DFT results

Sc7CrHf16N16 [Fmmm] by r2SCAN -> density ρ 10.31 g cm⁻³, energy relative to competing phases 180 meV atom⁻¹, cohesive energy (E_coh) 6.78 eV/atom, electronic density of states at the Fermi level N(EF) 0.42 per eV per atom
CaPt2Zn4 [No. 136] by r2SCAN -> density ρ 9.69 g cm⁻³, energy relative to competing phases -9 meV atom⁻¹, cohesive energy (E_coh) 3.41 eV/atom, electronic density of states at the Fermi level N(EF) 0.29 per eV per atom
strontianite (SrCO3) [Pnma] by r2SCAN -> density ρ 3.80 g cm⁻³, energy relative to competing phases -453 meV atom⁻¹, cohesive energy (E_coh) 6.03 eV/atom [experiment: density = 3.7 g/cm³ (288 to 298 K)]
Fe6CoGe [No. 166] by r2SCAN -> density ρ 8.22 g cm⁻³, energy relative to competing phases 27 meV atom⁻¹, electronic density of states at the Fermi level N(EF) 0.46 per eV per atom
SrAl2Ge2O8 [No. 15] by r2SCAN -> density ρ 3.66 g cm⁻³, cohesive energy (E_coh) 5.70 eV/atom
orthorhombic antiperovskite Ca3AsN by r2SCAN -> density ρ 3.26 g cm⁻³, energy relative to competing phases -132 meV atom⁻¹, cohesive energy (E_coh) 4.08 eV/atom
ordered Hf0.5Zr4.5In [No. 123] by r2SCAN -> density ρ 7.50 g cm⁻³, energy relative to competing phases 30 meV atom⁻¹, cohesive energy (E_coh) 5.37 eV/atom, electronic density of states at the Fermi level N(EF) 0.86 per eV per atom
H14SiC4N2F6 [No. 2] by r²SCAN+rVV10 -> density ρ 1.82 g cm⁻³, energy relative to competing phases 47 meV atom⁻¹, cohesive energy (E_coh) 4.21 eV/atom
Ba2Zn(PO4)2 [No. 14] by r2SCAN -> density ρ 4.60 g cm⁻³, energy relative to competing phases 15 meV atom⁻¹, cohesive energy (E_coh) 5.49 eV/atom
Rb2SiF6 [No. 225] by r²SCAN+rVV10 -> density ρ 3.64 g cm⁻³, energy relative to competing phases -83 meV atom⁻¹, cohesive energy (E_coh) 4.77 eV/atom [experiment: density = 3.332 g/cm³ (293 K)]
MgNiGe [No. 62] by OFR2 -> density ρ 5.85 g cm⁻³, electronic density of states at the Fermi level N(EF) 0.40 per eV per atom
LaNi2In2 [No. 139] by r²SCAN+rVV10 -> density ρ 8.05 g cm⁻³, energy relative to competing phases 78 meV atom⁻¹, cohesive energy (E_coh) 4.24 eV/atom, electronic density of states at the Fermi level N(EF) 0.76 per eV per atom
K16Na16HfO3(TeO3)15 [P3] by r2SCAN -> density ρ 3.78 g cm⁻³, energy relative to competing phases 62 meV atom⁻¹, cohesive energy (E_coh) 3.81 eV/atom
CuAlOTe [No. 129] by r2SCAN -> density ρ 6.15 g cm⁻³, energy relative to competing phases 462 meV atom⁻¹, cohesive energy (E_coh) 4.23 eV/atom, electronic density of states at the Fermi level N(EF) 0.23 per eV per atom
Sc5Si3 [No. 193] by r2SCAN -> density ρ 3.26 g cm⁻³, energy relative to competing phases -90 meV atom⁻¹, cohesive energy (E_coh) 5.08 eV/atom, electronic density of states at the Fermi level N(EF) 0.60 per eV per atom [experiment: density = 3.299 g/cm³ (X-ray)]
Mg5Ag3 [No. 140] by r2SCAN -> density ρ 4.80 g cm⁻³, energy relative to competing phases 18 meV atom⁻¹, cohesive energy (E_coh) 2.30 eV/atom, electronic density of states at the Fermi level N(EF) 0.17 per eV per atom